First-principles data

With DFT-r2SCAN, we obtain for Ba₃HfZr₂O₉ (P-3m1, no. 164) a calculated least direct gap with spin-orbit coupling of 3.96 eV.

With DFT-r2SCAN, we obtain for strontium tungsten oxide (SrWO₄) (P4/nbm, no. 125) a calculated least direct gap with spin-orbit coupling of 4.26 eV.

Calculations on Ag₂MgSnSe₄ (I-42m, no. 121) with r2SCAN+rVV10 yield a calculated least direct gap with spin-orbit coupling of 0.39 eV.

Calculations on Sn₂Te₅ (C2/m, no. 12) with r2SCAN+rVV10 yield a calculated least direct gap with spin-orbit coupling of 0.56 eV.